With DFT-HSE06, we obtain for Cr on Ti's site in anatase TiO2 (space group I41/amd) (charge +2, spin 1, about Cs symmetry, nucleus: Ti with 6 O at 1.86 to 2.02 Å, 3.0 Å from the atom with the most spin, mean of 2 alike) (remark: hardly checked against measurements for such a metal; a lower, rearranged state exists; the ground state is unsure) a ⁴⁷Ti principal hyperfine coupling constant (smallest in magnitude) of -2.94 MHz, a principal value of A(⁴⁷Ti) with the second-largest magnitude of -3.17 MHz, a largest-magnitude principal value of the ⁴⁷Ti hyperfine tensor of -4.09 MHz and a core correction A_1c to the isotropic ⁴⁷Ti HFCC of 0.10 MHz.